We ran MACE-MPA-0 (machine-learned potential) on the Ti-Ta-Re compound TiTaRe₃ (space group No. 42) and found that its bulk modulus is 299 GPa.
We ran PBEsol on NaMgAsI6 (space group P312) and found that its bulk modulus is 16 GPa.
When Cr₂InC (chromium indium carbide) (space group No. 160) is calculated with MACE-MPA-0 (machine-learned potential), the bulk modulus is 135 GPa.
When Rh₂AuGe (rhodium gold germanide) (space group No. 225) (using the Rh₂CuGe cell parameters) is calculated with r2SCAN, the bulk modulus is 383 GPa.
When bcc thallium is calculated with PET-OMat-S (machine-learned potential), the bulk modulus is 26 GPa. In the lab, Tl (P63/mmc) shows a bulk modulus of 37.53 GPa (isothermal).
We ran MACE-MPA-0 (machine-learned potential) on Rh6Pt (space group C2/m) and found that its bulk modulus is 284 GPa.
We ran PBEsol on Ge₂MgSSe₂ (space group No. 164) and found that its bulk modulus is 68 GPa.
We ran PET-OMat-S (machine-learned potential) on Ir3Ni2Cu (space group P3m1) and found that its bulk modulus is 241 GPa.